Computed values

KCoMnO4 (space group Pmmn) was studied in DFT-r2SCAN, where its total magnetic moment per atom equals 0.43 μB per atom. Within PBE+U, Li6Mn2O7 (space group C2/m) is found to have a total magnetic moment per atom of 0.00 μB per atom. Ni3Sr4F14 (space group No. 189) was studied in DFT-r2SCAN, where its total magnetic moment per atom equals 0.10 μB per atom. CoAl (cobalt aluminide) (space group No. 187) was studied in DFT-PBE, where its total magnetic moment per atom equals 0.32 μB per atom. Within DFT-PBEsol, CoP2O6 (cobalt metaphosphate) (space group No. 15) is found to have a total magnetic moment per atom of 0.33 μB per atom. Co5NiGe3Si3 (space group Imm2) was studied in DFT-PBEsol, where its total magnetic moment per atom equals 0.19 μB per atom. Within DFT-r2SCAN, CoC (space group Pnma) is found to have a total magnetic moment per atom of 0.92 μB per atom. Within PBEsol+U, CrVO4 (chromium vanadate) (space group No. 113) (under biaxial strain of +2.4% in the (100) plane) is found to have a total magnetic moment per atom of 0.50 μB per atom.